Task: estimate the r2SCAN result for Ag2Cl6NaSc (R3) (under biaxial strain of -0.75% in the (0001) plane).
Answer: E(ε) − E(0) 0.388 meV per atom and ⟨σ∥⟩ (tension positive) -0.346 GPa

Q: What does optPBE-vdW give for B6P2AsSb3 (P3m1) (-2.4% biaxial strain in the (10-10) plane)?
A: The E(ε) − E(0) is 17.70 meV per atom and the ⟨σ∥⟩ (tension positive) is -7.780 GPa.

Q: What does PBEsol give for Ga3B4P7 (I-4m2) (-1% biaxial strain in the (100) plane)?
A: The E(ε) − E(0) is 2.800 meV per atom and the ⟨σ∥⟩ (tension positive) is -3.053 GPa.

Q: What does PBEsol give for Be2Mg2Se3Te (R3m) (uniaxial [1-100] strain of -2%)?
A: The E(ε) − E(0) is 1.870 meV per atom and the σ (uniaxial, tension positive) is -1.320 GPa.

Task: estimate the r2SCAN result for AsZn (Pbca) (uniaxial ε_[010] = -2.4%, ε⊥ = 0).
Answer: E(ε) − E(0) 5.253 meV per atom and σ (uniaxial, tension positive) -3.690 GPa

Task: estimate the r2SCAN result for AgAlSe2 (P3m1) (under biaxial strain of -1% in the (0001) plane).
Answer: E(ε) − E(0) 1.873 meV per atom and ⟨σ∥⟩ (tension positive) -1.382 GPa

Q: What does GFN1-xTB (tight binding) give for B4P2AsSb (P-4m2) (-4.5% uniaxial strain along [001], other dimensions held)?
A: The E(ε) − E(0) is 23.37 meV per atom and the σ (uniaxial, tension positive) is -12.78 GPa.

Q: What does EAM (force field) give for NiTi2W (Fm-3m) (uniaxial [001] strain of +0.5%)?
A: The E(ε) − E(0) is 0.067 meV per atom and the σ (uniaxial, tension positive) is 0.270 GPa.

Q: What does PBEsol+D3 give for rock salt MgSe (uniaxial [111] strain of -2.25%)?
A: The E(ε) − E(0) is 3.644 meV per atom and the σ (uniaxial, tension positive) is -2.484 GPa.

Q: What does PET-MAD-S 1.6 (machine-learned potential) give for cubic AlAs (+1.5% shear deformation between [001] and [110])?
A: The E(ε) − E(0) is 0.817 meV per atom and the σ_shear is 0.774 GPa.

Task: estimate the MACE-MPA-0 (machine-learned potential) result for B2 AlIr (under biaxial strain of +1.5% in the (110) plane).
Answer: E(ε) − E(0) 7.908 meV per atom and ⟨σ∥⟩ (tension positive) 5.940 GPa

Q: What does MACE-MPA-0 (machine-learned potential) give for Sc2TeS (P63/mmc) (-3.6% biaxial strain in the (0001) plane, other dimensions held)?
A: The E(ε) − E(0) is 34.06 meV per atom and the ⟨σ∥⟩ (tension positive) is -7.981 GPa.

Q: What does MACE-MPA-0 (machine-learned potential) give for HgPb2S5Sn2 (Cm) (under biaxial strain of +1.5% in the (010) plane)?
A: The E(ε) − E(0) is 2.620 meV per atom and the ⟨σ∥⟩ (tension positive) is 1.026 GPa.

Task: estimate the BLYP result for RhScZn4 (F-43m) (uniaxial [001] strain of -1.2%).
Answer: E(ε) − E(0) 1.212 meV per atom and σ (uniaxial, tension positive) -2.177 GPa

Task: estimate the PET-OMAD-S (machine-learned potential) result for O5Sb2 (Fdd2) (under biaxial strain of -2% in the (001) plane).
Answer: E(ε) − E(0) 3.207 meV per atom and ⟨σ∥⟩ (tension positive) -1.774 GPa

Task: estimate the r2SCAN result for Al2InN5Sc2 (C2/m) ((001) plane strained biaxially by +2%, remaining dimensions unchanged).
Answer: E(ε) − E(0) 12.77 meV per atom and ⟨σ∥⟩ (tension positive) 9.271 GPa

Task: estimate the PET-OMat-S (machine-learned potential) result for AlCu2Ni2 (I4/mmm) ((001) plane strained biaxially by +2%, remaining dimensions unchanged).
Answer: E(ε) − E(0) 8.907 meV per atom and ⟨σ∥⟩ (tension positive) 5.840 GPa

Task: estimate the r2SCAN result for CrMo2W (F-43m) (under biaxial strain of -2.25% in the (001) plane).
Answer: E(ε) − E(0) 28.22 meV per atom and ⟨σ∥⟩ (tension positive) -13.98 GPa

Q: What does PET-OMat-S (machine-learned potential) give for rhombohedral BaO3Ti (under biaxial strain of +1% in the (10-10) plane)?
A: The E(ε) − E(0) is 0.884 meV per atom and the ⟨σ∥⟩ (tension positive) is 0.971 GPa.

Q: What does SG4 give for Cd2Hg2Se3Te (Pm) (under biaxial strain of +1.5% in the (100) plane)?
A: The E(ε) − E(0) is 2.986 meV per atom and the ⟨σ∥⟩ (tension positive) is 1.118 GPa.

Task: estimate the AM05+U result for CdCu2S2SiTe2 (C2) (uniaxial [001] strain of -2%).
Answer: E(ε) − E(0) 1.354 meV per atom and σ (uniaxial, tension positive) -0.909 GPa

Q: What does vdW-DF3-opt2 give for SrRu2O6 (P-31m) (+1.5% shear strain between [1-100] and [0001])?
A: The E(ε) − E(0) is 0.401 meV per atom and the σ_shear is 0.622 GPa.

Task: estimate the MACE-MPA-0 (machine-learned potential) result for WN (Pm-3m) (-2% biaxial strain in the (001) plane).
Answer: E(ε) − E(0) 17.61 meV per atom and ⟨σ∥⟩ (tension positive) -12.55 GPa

Task: estimate the PBEsol result for chalcopyrite N2SnZn (under biaxial strain of +1% in the (001) plane).
Answer: E(ε) − E(0) 1.321 meV per atom and ⟨σ∥⟩ (tension positive) 1.566 GPa

Task: estimate the SOGGA11 result for GaInO4Zn (R3m) (under biaxial strain of -0.5% in the (10-10) plane).
Answer: E(ε) − E(0) 0.536 meV per atom and ⟨σ∥⟩ (tension positive) -1.076 GPa

Q: What does PBEsol give for Ba4OP2 (Cmce) (under biaxial strain of -1% in the (001) plane)?
A: The E(ε) − E(0) is 1.130 meV per atom and the ⟨σ∥⟩ (tension positive) is -0.595 GPa.

Q: What does PBE0 give for Ge2S3SeSn2 (R3m) (+2.25% shear deformation between [1-100] and [0001]) (remark: doubtful: it relaxed to a cell whose proportions differ from the given one's by over 8%)?
A: The E(ε) − E(0) is 0.750 meV per atom and the σ_shear is 0.477 GPa.

Q: What does rVV10 give for SnGe3S4 (Pm) (+1.2% biaxial strain in the (001) plane)?
A: The E(ε) − E(0) is 1.698 meV per atom and the ⟨σ∥⟩ (tension positive) is 0.949 GPa.

Task: estimate the PET-OMat-S (machine-learned potential) result for Au2SbSn (R-3m) ((11-20) plane strained biaxially by +1.5%, remaining dimensions unchanged).
Answer: E(ε) − E(0) 4.689 meV per atom and ⟨σ∥⟩ (tension positive) 2.014 GPa

Task: estimate the SevenNet-0 (machine-learned potential) result for F6RhZn (R-3) ((0001) plane strained biaxially by +2.4%, remaining dimensions unchanged).
Answer: E(ε) − E(0) 1.771 meV per atom and ⟨σ∥⟩ (tension positive) 0.939 GPa

Task: estimate the PET-OMat-S (machine-learned potential) result for magnesite (CMgO3) ((0001) plane strained biaxially by +1.5%, remaining dimensions unchanged).
Answer: E(ε) − E(0) 4.187 meV per atom and ⟨σ∥⟩ (tension positive) 4.424 GPa

Q: What does rSCAN give for NaPRb2 (P63/mmc) (under biaxial strain of +0.75% in the (0001) plane)?
A: The E(ε) − E(0) is 0.280 meV per atom and the ⟨σ∥⟩ (tension positive) is 0.259 GPa.